Simulation summary

Calculations on the gas-phase dissociative electron attachment e⁻ + TiCl2(NH2)2 → TiCl2(NH2) + NH2⁻ with ωB97M-V//ωB97X-D3(BJ) (remark: not checked against measurements) yield an Eth (thermochemical, 0 K) of 2.60 eV.

Calculations on SiMe2Cl2 adsorbed on bare Ir(111) (coverage 0.98 per nm², reacted: split into SiC2H6Cl (on Ir) and Cl (on Ir), 1 Si-Cl bond opened) with vdW-DF2 (remark: the same calculation in r2SCAN+rVV10 missed its lab check; other products may be lower) yield an adsorption energy of the reacted state relative to the gas-phase molecule (negative if exothermic) of -0.80 eV.

Calculations on gaseous MnBr(CO)4⁺ (sextet, cation of: bromotetracarbonylmanganese) with ωB97X-D3(BJ) yield a Mn-Br internuclear distance of 2.318 angstrom, a centre-to-ligand Mn–C distance of 2.399 angstrom, a smallest Br–Mn–C bond angle of 103 deg, a widest Br–Mn–C angle of 105 deg, a min ∠C-Mn-C of 86 deg and a widest C–Mn–C angle of 153 deg.

With rev-vdW-DF2//r²SCAN+rVV10, we obtain for the reaction Ru(tmm)(CO)3 → C7H5O3Ru* + H* (by C-H scission; Ru(tmm)(CO)3 = tricarbonyl(trimethylenemethane)ruthenium) at a full inhibitor layer of butanal (bound by butanal → C4H7O* + ½ H2; 5.9 per nm²) on bare Mo(110) (1.54 nm² cell) (remark: not checked against measurements; the inhibitors move aside, over an unknown barrier) a reaction energy with the products still adsorbed, referenced to the separated reactants of 2.31 eV.

With CCSD(T)//ωB97X-D3(BJ), we obtain for gaseous BrCN (name: cyanogen bromide) a vertical ionization potential of 11.92 eV and an adiabatic ionization energy (AIE) of 11.80 eV.

With scalar-relativistic r²SCAN, we obtain for an isolated pair of neutral Ne and Ba atoms (lowest electronic state found, spin-unrestricted) a net unpaired electron count at an internuclear distance of 0.6 Å of 2, a net unpaired electron count at an internuclear distance of 0.7 Å of 0.00, a net unpaired electron count at an internuclear distance of 0.8 Å of 0.00, a net unpaired electron count at an internuclear distance of 0.9 Å of 0.00, a net unpaired electron count at an internuclear distance of 1 Å of 0.00 and a net unpaired electron count at an internuclear distance of 1.1 Å of 0.00.

With HSE06, we obtain for an oxygen–hafnium divacancy in baddeleyite-type hafnium dioxide (charge -1, spin 1/2, on the O site with 3 Hf at a mean 2.08 Å, about C1 symmetry, nucleus: O with 3 Hf at 2.04 to 2.11 Å, 2.55 Å from the atom with the most spin) (remark: this charge is never the stable one; the sign means little, as η is near 1) a CQ(¹⁷O) of -0.83 MHz and an EFG asymmetry parameter η of 0.99.

Calculations on the reaction aniline → C6H7N(H)* (in which the surface's O-H bond parts, with what it took from the surface in brackets) on model native oxide of Mo: a-MoO3, 4.1 OH nm⁻² (1.46 nm² periodic slab, gas held at 10 Pa) with transition-state theory on optB88-vdW//r²SCAN+rVV10 (remark: r2SCAN+rVV10 missed its lab check on sticking probabilities; an electron probably moves on adsorption; no saddle was found; one patch of a glass that a learned potential made; the adsorbed molecule is an ion; the product can fall back, so it assumes a further step that takes 1 s) yield a base-10 logarithm of the per-site net rate in s⁻¹ at 150 °C, assuming no competing reactions of 0.1, a base-10 logarithm of the per-site net rate in s⁻¹ at 250 °C, assuming no competing reactions of -2.6, a base-10 logarithm of the per-site net rate in s⁻¹ at 350 °C, assuming no competing reactions of -4.4 and a base-10 logarithm of the per-site net rate in s⁻¹ at 450 °C, assuming no competing reactions of -5.8.